First-principles data

Task: estimate the vdW-DF-cx result for Ti3FeTe6 [R-3].
Answer: density of states within about 0.2 eV of the Fermi level 0.728 states/eV per atom

Q: What does PBEsol give for rhombohedral Cu1 Na4 P2 [R-3m]?
A: The density of states within about 0.2 eV of the Fermi level is 0.497 states/eV per atom.

Q: What does MEAM (force field) give for tetragonal Ni1 V8 [I4/mmm]?
A: The shear modulus (Hill average) is 63.80 GPa, the Young's modulus (Hill average) is 170.1 GPa, the elastic constant C11 is 241.0 GPa, the elastic constant C12 is 145.7 GPa, the elastic constant C13 is 125.8 GPa and the elastic constant C33 is 253.3 GPa.

Q: What does r2SCAN give for Hf3Ru4Sb [R-3m]?
A: The volume is 17 Å³ per atom.

Q: What does MACE-MPA-0+D3(BJ) (machine-learned potential) give for SnZnO2 [P21/m] (remark: without LO-TO splitting)?
A: The top optical phonon is 545 cm⁻¹.

Q: What does PET-OMat-S (machine-learned potential) give for Li5Ir6Al [Immm] (remark: without LO-TO splitting)?
A: The top optical phonon is 530 cm⁻¹.

Q: What does OFR2 give for monoclinic Cu1 Ni3 Pd2 Sn2 [Pm]?
A: The density of states within about 0.2 eV of the Fermi level is 0.528 states/eV per atom.

Task: estimate the HSE06 result for VMn3Se6 [R-3].
Answer: largest spin moment on one atom 4.347 μB

Task: estimate the r2SCAN result for orthorhombic Ca7 In3 O2 [Cmmm] (at 1.5 GPa).
Answer: volume 23 Å³ per atom

Q: What does TM give for tetragonal Au1 Cs2 K3 O2 Te1 [P-4m2] (on the lattice of K3Rb2AuO2Te)?
A: The mean electron mass is 1.16 electron masses.

Task: estimate the PET-OMAD-S (machine-learned potential) result for monoclinic Br2 Cl1 H1 K4 [P2/m].
Answer: lowest optical phonon at the zone centre (negative if imaginary) 42.34 cm⁻¹

Task: estimate the r2SCAN result for enargite-type copper selenophosphate (+1% uniaxial strain along [100]).
Answer: longest distance from P to its first shell of neighbours 2.286 Å and mean transverse strain -0.277 %

Q: What does PET-OMat-S (machine-learned potential) give for trigonal Nb1 O9 Sr4 Ta1 [P3c1] (remark: without LO-TO splitting)?
A: The top optical phonon is 718 cm⁻¹.

Q: What does PBEsol give for Mo2Cr3C2 [C2/m]?
A: The energy of formation is -0.1 eV per atom.

Task: estimate the r2SCAN result for B2 PdIn.
Answer: lattice constant a 3.272 Å, density 10.49 g/cm³, mean distance to the nearest neighbour 2.833 Å, shortest distance from In to its first shell of neighbours 2.833 Å and longest distance from In to its first shell of neighbours 2.833 Å
As measured, it has a = 3.25 Å (B2).

Task: estimate the HSE06 result for monoclinic Nb4 Ti1 [C2/m] (-0.8% uniaxial strain along [100]).
Answer: computed band gap 0.0 eV